| Compound | Symmetry | System | Theory | Remark | Isotropic ¹⁷⁷Hf hyperfine coupling a [MHz] | Axial ¹⁷⁷Hf hyperfine coupling b (A∥ = a + 2b) [MHz] |
|---|---|---|---|---|---|---|
| monoclinic HfO$_{2}$ | P2$_{1}$/c | complex of Ti replacing Hf and F replacing O, charge -1, spin 1, on the O site with 3 Hf at a mean 2.08 Å, about C1 symmetry, nucleus: Hf with 7 O at 2.07 to 2.27 Å, 3.31 Å from the atom with the most spin | PBEsol on HSE06 geometries | hardly checked against measurements for such a metal; the isotropic part lacks core polarization | 4.67 | 0.07 |
| ordered Hf$_{0.5}$Zr$_{0.5}$O$_{2}$ | Pc | complex of Y replacing Hf and Mg replacing Hf, polar orthorhombic phase, Hf and Zr in alternate (001) planes, charge 0, spin 1/2, about C1 symmetry, nucleus: Hf with 8 O at 2.04 to 2.63 Å, 2.63 Å from the atom with the most spin | r2SCAN on HSE06 geometries | a lower, rearranged state exists; the isotropic part lacks core polarization | -9.31 | -0.40 |
| cubic Y2O3 | Ia-3 | F on O's site next to Hf on Y's site, charge -1, spin 1/2, on the Y site with 6 O at a mean 2.28 Å, about C1 symmetry, nucleus: Hf with 5 O at 2.05 to 2.43 Å, part of the defect, 3.96 Å from the atom with the most spin | DFT-HSE06 | hardly checked against measurements for such a metal; the isotropic part lacks core polarization | 0.55 | 0.18 |
| hafnon (HfSiO$_{4}$) | - | complex of a Hf vacancy defect and F replacing O, charge 0, spin 1/2, about C1 symmetry, nucleus: Hf with 8 O at 2.11 to 2.27 Å, 4.59 Å from the atom with the most spin | r2SCAN on HSE06 geometries | this charge is never the stable one; the isotropic part lacks core polarization | -1.51 | -0.06 |